{"compound": "HfZrO4", "space_group": "Pc", "system": "F on O's site next to Y on Zr's site, polar orthorhombic phase, Hf and Zr in alternate (001) planes, charge -1, spin 1/2, on the O site with 1 Hf and 2 Zr at a mean 2.11 Å, about C1 symmetry, nucleus: F with 1 Zr at 2.19 Å, 1 Hf at 2.21 Å and 1 Y at 2.34 Å, part of the defect, 2.19 Å from the atom with the most spin", "method": "PBEsol on HSE06 geometries", "remark": "this charge is never the stable one", "net spin on the atom (in its Voronoi cell) [electrons]": 0.015}
{"compound": "4H-SiC", "space_group": "P63mc", "system": "B on Si's site next to Mg on Si's site, 4H polytype, charge -2, spin 1/2, on the quasi-cubic site of Si and the quasi-cubic site of Si, about C1 symmetry, nucleus: Si with 4 C at 1.87 to 1.90 Å, 4.36 Å from the atom with the most spin", "method": "PBEsol on HSE06 geometries", "net spin on the atom (in its Voronoi cell) [electrons]": 0.013}